Simulation summary

When the lithium chromium hydride Li$_6$CrH$_8$ [Fm$\bar{3}$m] is calculated with r2SCAN, the local magnetic moment on Cr is 2.62 μB.

When the scandium indium antimonide Sc$_5$In$_2$Sb [I4/mcm] is calculated with r2SCAN, the local magnetic moment on Sb is -0.05 μB.

When the nickel chromium sulfide NiCr$_5$S$_8$ [P$\bar{1}$] is calculated with r2SCAN, the local magnetic moment on Ni is -1.18 μB.

When Rb2CrPu3O12 [C2/m] is calculated with r2SCAN, the local magnetic moment on Cr is 2.14 μB.

When C9H13EuN4O9 [P-1] is calculated with r²SCAN+rVV10, the local magnetic moment on Eu is 5.99 μB.

We ran r²SCAN+rVV10 on the ytterbium manganese selenide Yb$_2$MnSe$_4$ [Fd$\bar{3}$m] and found that its local magnetic moment on Mn is 4.22 μB.

When the rubidium iron plutonium sulfide RbFePuS$_3$ [P2$_1$/m] is calculated with r²SCAN+rVV10, the local magnetic moment on Fe is -3.23 μB and the local magnetic moment on Pu is 4.59 μB.

We ran r2SCAN on the potassium sodium silver fluoride K$_3$Na$_2$AgF$_9$ [C2/m] and found that its local magnetic moment on Ag is 0.53 μB.

We ran r2SCAN on NbWNi14 [P4/mmm] and found that its local magnetic moment on Nb is -0.07 μB and its local magnetic moment on W is -0.06 μB.

When TiFe$_5$ intermetallic [Cmmm] is calculated with r2SCAN, the local magnetic moment on Ti is -1.04 μB.

We ran r²SCAN+U on Rb2PuO2Br4 [C2/m] and found that its local magnetic moment on Pu is 1.63 μB and its local magnetic moment on O is -0.11 μB.

We ran r²SCAN+rVV10 on the cesium yttrium plutonium sulfide Cs$_2$YPuS$_4$ [P2/m] and found that its local magnetic moment on Pu is 4.73 μB.

When Ni2PtAl [P4/mmm] is calculated with r2SCAN, the local magnetic moment on Ni is 0.49 μB, the local magnetic moment on Pt is 0.11 μB and the local magnetic moment on Al is -0.03 μB.

We ran r2SCAN on SrRh$_2$Ir intermetallic [R$\bar{3}$m] and found that its local magnetic moment on Rh is 0.05 μB.

We ran r2SCAN on Mg2FeIr5Si2 [P4/mbm] and found that its local magnetic moment on Fe is 3.41 μB.

When SrNpTiO6 [P-31c, trigonal] is calculated with r2SCAN, the local magnetic moment on Np is 1.01 μB and the local magnetic moment on O is -0.04 μB.

When the sodium strontium manganese chloride Na$_2$SrMnCl$_6$ [R3] is calculated with r²SCAN+U+rVV10, the local magnetic moment on Mn is 4.51 μB.

We ran r²SCAN+U on CrP$_2$O$_7$ [C2] and found that its local magnetic moment on Cr is 1.78 μB.

When the cesium silver plutonium chloride Cs$_2$AgPuCl$_6$ [Fm$\bar{3}$m] is calculated with r²SCAN+rVV10, the local magnetic moment on Pu is 4.68 μB.

We ran r2SCAN on ScNi$_5$ intermetallic [P6/mmm] and found that its local magnetic moment on Sc is -0.12 μB.

When the cesium silver manganese iodide CsAgMn$_2$I$_8$ [R$\bar{3}$] is calculated with r²SCAN+U+rVV10, the local magnetic moment on Ag is -0.18 μB and the local magnetic moment on Mn is 4.38 μB.

When V$_6$WFe intermetallic [Amm2] is calculated with r2SCAN, the local magnetic moment on W is -0.14 μB and the local magnetic moment on Fe is -1.74 μB.

We ran r2SCAN on LaScZn$_2$ intermetallic [Fm$\bar{3}$m] and found that its local magnetic moment on La is 0.06 μB and its local magnetic moment on Sc is 0.16 μB.

We ran r2SCAN on Sc$_4$Co$_3$Pt intermetallic [R$\bar{3}$m] and found that its local magnetic moment on Pt is 0.12 μB.

When the potassium sodium gadolinium iodide KNa$_2$GdI$_6$ [C2] is calculated with r²SCAN+rVV10, the local magnetic moment on Gd is 7.01 μB.

When YSc$_2$Sn intermetallic [P4/mmm] is calculated with r2SCAN, the local magnetic moment on Y is 0.43 μB, the local magnetic moment on Sc is 0.71 μB and the local magnetic moment on Sn is -0.07 μB.

We ran r2SCAN on EuV$_2$Al$_{20}$ intermetallic [Fd$\bar{3}$m] and found that its local magnetic moment on Eu is 6.70 μB.

We ran r2SCAN on TiTa$_2$Rh$_3$ intermetallic [Cmmm] and found that its local magnetic moment on Ti is 0.10 μB.

When the rubidium sodium copper chloride Rb$_2$NaCu$_2$Cl$_6$ [C2/m] is calculated with r²SCAN+rVV10, the local magnetic moment on Cu is 0.33 μB.

When MnCl$_6$F$_2$ [C2/m] is calculated with r²SCAN+rVV10, the local magnetic moment on Mn is 3.18 μB and the local magnetic moment on F is 0.05 μB.

When Ba$_3$Sr$_4$Mg intermetallic [P4/mmm] is calculated with r2SCAN, the local magnetic moment on Mg is -0.08 μB.

When AgCuHgF6 [P42nm] is calculated with r2SCAN, the local magnetic moment on Ag is 0.27 μB and the local magnetic moment on Cu is 1.06 μB.